{"formula": "Cu₂Ge₂Th", "case": "(100)-oriented film, film thickness ~8 Å, plane indexed on the ordered lattice, Ni replacing the outermost Cu atoms", "xc": "r2SCAN+SOC", "remark": "doubtful", "density of states within about 0.2 eV of the Fermi energy [states/eV per atom]": 0.613}
{"formula": "zinc-blende BiGa(110) surface", "sg": "F4̄3m", "case": "11.2 Å thick film", "xc": "LDA", "remark": "doubtful", "density of states within about 0.2 eV of the Fermi energy [states/eV per atom]": 0.050}